DFT results

We ran DFT (PBEsol) on the band of the umbrella of CH3 bonded to N (mixed with the antisymmetric deformation of CH3 bonded to N; one mode per cell) at the reacting site after the step SiMe3(NMe2) → SiMe3* + NMe2* on Si3N4(0001) (β phase, clean surface) (1.5 nm² cell) (remark: not checked against measurements; the product may have lower forms) and found that its infrared intensity per cell for polarization perpendicular to the surface is 1.1 km/mol.